| crystal | space group | case | functional | result |
|---|---|---|---|---|
| Ag5 O10 P2 | P-1, triclinic | - | r²SCAN | max. atomic-sphere spin moment m_s 0.27 μ_B |
| Ag1 Cr1 Se3 Sr1 | P21/m, monoclinic | - | r²SCAN | B/G 2.29; speed of sound (longitudinal) 3.79 km s⁻¹; transverse sound velocity 1.99 km s⁻¹; average acoustic velocity 2.23 km s⁻¹; Debye temp. 234 K; theoretical minimum κ_L 0.54 W m-1 K-1 |
| Al1 Cu2 Sc8 | C2/m, monoclinic | - | r²SCAN | Sc 3d PDOS at E_F (states/eV/Sc atom) 0.83; Cu 3d PDOS at E_F (states/eV/Cu atom) 0.089; Al 3p PDOS at E_F (states/eV/Al atom) 0.27 |
| Ni3 S2 Se2 Ti1 | Cmm2, orthorhombic | - | r²SCAN | E above hull 99 meV per atom; cohesive energy of the solid 4.37 eV per atom; ρ 4.72 g/cm^3 |
| La4PdAl12 | Im-3m | - | r²SCAN | shear modulus μ 58.9 GPa; Young's modulus E 140 GPa; Poisson's coefficient ν 0.19; ρ 4.59 g/cm^3; B 75.6 GPa; universal anisotropy index (5G_V/G_R + K_V/K_R − 6) 0.04 |
| Fe1 Ge2 Zr1 | P4/nmm, tetragonal | - | r²SCAN | elastic tensor component C11 213 GPa; elastic tensor component C12 103 GPa; elastic tensor component C13 82.5 GPa; elastic tensor component C33 184 GPa; elastic tensor component C44 91.3 GPa; elastic tensor component C66 119 GPa |
| Al1 Li4 O6 Sb1 | C2, monoclinic | 121Sb nuclear gamma resonance (NGR) spectrum | r²SCAN | isomer shift at Sb nuclei (InSb standard) 8.13 mm/s; quadrupole coupling eQV_zz at the Sb site -1.28 mm/s; electric field gradient V_zz at Sb 2.91 ×10²¹ V/m²; Sb quadrupolar asymmetry parameter η_Q 0.72 |
| Mo6O11 | P-1 | - | r2SCAN+U | mean Bader basin volume V_Bader of Mo 11.3 Å3; mean Bader basin volume V_Bader of O 12.1 Å3 |
| Ge2 La1 Zn2 | I4/mmm, tetragonal | - | r²SCAN | NN Zn–Ge separation 2.57 angstrom; NN La–Ge separation 3.25 angstrom |
| Al4 La1 Pd8 | I4/mmm, tetragonal | - | r²SCAN | lightness (L*) 80; a* 3; b* (CIELAB color) 5; CIELAB chroma 6 |
| Ag1 Br5 Rb4 | I4, tetragonal | - | r2SCAN+rVV10 shifted to the HSE06 gap | optical absorption edge at 1 μm⁻¹ (direct transitions only) 4.66 eV; calculated offset of the absorption onset above the band gap 0.45 eV; optical absorption edge at 10 μm⁻¹ (direct transitions only) 5.40 eV; direct contribution to the absorption coefficient at 589 nm 0.00 per μm; η_max of an ideal 0.5 μm thick solar cell (direct transitions only) 0.0 % |
| Hf1 Ir4 Sn1 Zn2 | P4/mmm, tetragonal | - | r²SCAN | Im ε_inter at ħω = 0.5 eV 43; Im ε_inter at ħω = 0.75 eV 49; Im ε_inter at ħω = 1 eV 39; Im ε_inter at ħω = 1.25 eV 22; Im ε_inter at ħω = 1.5 eV 21; Im ε_inter at ħω = 2 eV 19 |
| Cs2 Cu3 F12 V1 | C2/m, monoclinic | - | HSE | size of the largest magnetic moment inside any copper atomic sphere 0.82 μ_B; size of the largest magnetic moment inside any vanadium atomic sphere 0.79 μ_B |
| C5H12MnN2O9 | P-1 | - | r2SCAN+U+rVV10 | bulk elastic modulus 25 GPa |
| Rb2Pa2NpSe6 | C2/m | 237Np Mössbauer spectrum | r2SCAN+rVV10 | isomer shift at Np nuclei (NpAl2 standard) 23 mm/s |
| O6 Pb2 Ta1 Y1 | C2/m, monoclinic | - | r2SCAN shifted to the HSE06 gap | RI at 589 nm (along b) 2.41; refractive index (589 nm, 22° from c) 2.42; real part of the refractive index at 589 nm with the electric field 13° off the a axis 2.47 |
| Cs2BaPbBr6 | P21/c | - | r2SCAN+rVV10 | mean atomic volume 41 Å³ per atom |
| Fe1 Ir1 Ru1 V1 | Pmmm, orthorhombic | - | r²SCAN | formation energy from the elements -0.3 eV per atom |
| Ni5 Sc1 Zn7 | Imm2, orthorhombic | - | r²SCAN | density of states at the Fermi energy 0.45 per eV per atom |
| LaYPd2Ga2 | P-3m1 | - | r²SCAN | optical reflectivity R at 450 nm 36 %; optical reflectivity R at 550 nm 45 %; optical reflectivity R at 633 nm 55 %; optical reflectivity R at 650 nm 58 % |
| Cs1 O6 Pu1 Te1 | Imma, orthorhombic | - | r²SCAN | m*_DOS (electrons) 5.2 m_0; N_c at 300 K 3e+20 cm⁻³; spacing of the two lowest conduction bands in the spin channel of the CBM 0.28 eV; hole effective mass 4.8 m_0; valence-band density-of-states effective mass 5.0 m_0; VB effective density of states at 300 K 2.8e+20 cm⁻³ |
| Ga1 La1 Rh1 | P-62m, hexagonal | - | r²SCAN | bulk elastic modulus 93 GPa |
| Ag1 Ga1 La2 | Fm-3m, cubic | - | r²SCAN | plasma energy 2.70 eV; root-mean-square Fermi velocity 3.14 ×10⁵ m/s; ρ·λ 24.7 ×10⁻¹⁶ Ω m²; spin polarization P of the electric current -15 % |
| Al5 Sb1 Sr5 | P-6m2, hexagonal | - | r²SCAN | real part of the dielectric function at 633 nm -1.9; Im(ε) at 633 nm 20 |